[HSE06] A-lanthanum sesquioxide, pair made of strontium substituting for lanthanum and silicon substituting for lanthanum, charge +1, spin 1/2, about C1 symmetry, nucleus: La with 7 O at 2.35 to 2.70 Å, 2.7 Å from the atom with the most spin (remark: a lower, rearranged state exists; the isotropic part lacks core polarization): principal ¹³⁹La hyperfine value (smallest in size) = -11.1 MHz, principal ¹³⁹La hyperfine value (middle in size) = -12.5 MHz, principal ¹³⁹La hyperfine value (largest in size) = -16.8 MHz
[HSE06] monoclinic zirconium(IV) oxide, pair made of an oxygen-site vacancy and lanthanum substituting for zirconium, charge +2, spin 1/2, on the O site with 3 Zr at a mean 2.09 Å, about C1 symmetry, nucleus: La with 7 O at 2.24 to 3.00 Å, part of the defect, 3.29 Å from the atom with the most spin (remark: the isotropic part lacks core polarization): principal ¹³⁹La hyperfine value (smallest in size) = -5.56 MHz, principal ¹³⁹La hyperfine value (middle in size) = -6.94 MHz, principal ¹³⁹La hyperfine value (largest in size) = -7.99 MHz